First-principles data

## diffusion of the interstitial F along the coincidence interface of C54 TiSi2(001) with Si-terminated 3C-SiC(111), 10.7° twist, 3:7 matching of 2D unit cells, 1.6% and 1% strain on the SiC side, axes a, b, c in order of increasing length
RPBE results
remark: the same calculation in r2SCAN missed its lab check; an idealized interface; some host atoms leave their sites in the lowest form
E_m along [110]: 1.48 eV
migration energy barrier for the in-plane direction perpendicular to [110]: 1.48 eV
lowest-direction migration energy relative to bulk: 1.22 eV
migration barrier in the easiest direction minus the bulk's, plus the segregation energy: -0.87 eV

## tantalum(III) nitride (TaN) (space group P-6m2), cadmium diffusing interstitially
PBEsol on r2SCAN geometries results
remark: not checked against measurements; a lower, disordered structure isn't counted
activation energy for migration within the (001) plane: 2.14 eV
upper bound on the migration barrier for three-dimensional diffusion: 3.80 eV
solution energy at the highest saddle point, relative to bulk Cd: 17.37 eV